First-principles data

compound & system & functional & remark & result \\
\hline
α-cristobalite SiO₂(101) surface with 2.4 OSi(CH3)3 and 2.4 OH groups per nm² & C atom (in a molecule with no bond to the surface; bonded to 2 H and 2 C) of intact adsorbed EtCOOH, adsorbed at an areal density of 0.61/nm² & HSE06 ΔSCF on r2SCAN+rVV10 geometries & not checked against measurements; one of several forms of this termination; at best metastable, as a reacted form is lower & core-level C 1s binding-energy shift (relative to C bonded to 2 H and 2 C in gaseous EtCOOH) -0.98 eV \\
clean monoclinic HfO₂(001) slab & C atom (in CHO2; bonded to H and 2 O) of reacted HCOOH (split into CHO2 (on Hf) and H (on O)), adsorbed at an areal density of 0.95/nm² & PBEsol ΔSCF on r2SCAN+rVV10 geometries & not checked against measurements; the surface is metastable, as it has a lower form; other products may be lower; less sure, as electrons probably drifted into a level that the hole pulls down & ΔEb(C 1s) relative to the C site with bonds to H and 2 O in an isolated HCOOH molecule -1.01 eV \\